- Li3Ni2O5 [C2]: r2SCAN+U calculated least direct gap 0.66 eV